Simulation summary

With r²SCAN+rVV10, we obtain for EtI adsorbed on bare β-Mo2N(001) (molecular adsorbate, areal density 0.69 nm⁻²) (remark: the surface is metastable, as it has a lower form; at best metastable, as a reacted form is lower in r2SCAN+rVV10) a shortest bond from adsorbate I to surface Mo of 2.87 Å, a largest Δd(I-C) on adsorption of 0.168 Å, a largest change in C-C bond length on adsorption of -0.012 Å and a largest Δd(C-H) on adsorption of 0.008 Å.
With rev-vdW-DF2//r²SCAN+rVV10, we obtain for the reaction Cl* + H* → HCl(g) (recombinative desorption) with one atom from each of two neighbouring top atoms that aren't dimerised (GeH-Cl and GeH-H) on otherwise H-covered Si(001)-2×1, with its top three layers of Ge (2.36 nm² simulation cell) (remark: r2SCAN+rVV10 missed its lab check on barriers; a lower path may exist) a barrier height of 1.67 eV and an Ea,rev (from adsorbed products) of 1.37 eV.